Calculated properties

Within DFT-PBE, Ba3PbS (Pnma) is found to have a net magnetic moment of 0.00 μB/atom.